{"compound": "Au (001) on top of NiSi (011)", "method": "r2SCAN+rVV10", "work of separation [J/m²]": 2.59, "work of adhesion (at most twice the metal's surface energy) [J/m²]": 2.59, "contact angle [degrees]": 30, "spacing [Å]": 1.74}